{"formula": "AlAs", "sg": "F-43m", "case": "in uniaxial strain normal to (100), lateral lattice held", "xc": "HSE06 on r2SCAN geometries", "remark": "not checked against measurements", "uniaxial-strain theoretical strength σ_th (estimated at the strain of the r²SCAN stress peak) [GPa]": 26.6}
{"formula": "germanium monotelluride", "sg": "No. 160", "case": "polar rhombohedral structure, in uniaxial strain normal to (0001), lateral lattice held", "xc": "DFT-PBEsol", "remark": "not checked against measurements; the functionals may not fail in the same way", "ideal strength with lateral strains fixed at zero (first peak in true stress) [GPa]": 3.70, "nominal tensile strain at the stress maximum [%]": 18}